Within PBE0-D3(BJ)//ωB97X-D3(BJ), an intermediate of the gas-phase ligand exchange TaI5 + Al(N(CH3)2)3 → Ta(N(CH3)2)I4 + Al(N(CH3)2)2I (spin multiplicity 1, containing both the breaking and the forming bonds) (remark: not checked against measurements) is found to have a H − H(separated reactants) at 298 K of -119.8 kJ mol⁻¹.

Within ωB97M-V//ωB97X-D3(BJ), the reactant complex of the gas-phase protolysis CoCl2 + CH3CH(CH3)OH → Co(CH3CH(CH3)O)Cl + HCl (spin quartet) (remark: not checked against measurements) is found to have a H − H(separated reactants) at 298 K of -98.2 kJ mol⁻¹.

the reactant complex of the gas-phase ligand exchange Mo(N(CH3)2)4 + Al(CH3)3 → Mo(N(CH3)2)3(CH3) + Al(N(CH3)2)(CH3)2 (total electron spin 0) was studied in ωB97M-V//ωB97X-D3(BJ) (ωB97X-V for some structures) (remark: not checked against measurements; spin-contaminated), where its H − H(separated reactants) at 298 K equals -101.9 kJ mol⁻¹.

Within ωB97M-V//ωB97X-D3(BJ), the prereaction complex for the ligand exchange In(C2H5)(CH3)2(g) + Zn(C2H5)2(g) → In(C2H5)2(CH3)(g) + Zn(C2H5)(CH3)(g) (total electron spin 0) (remark: not checked against measurements) is found to have a H − H(separated reactants) at 298 K of -29.8 kJ mol⁻¹.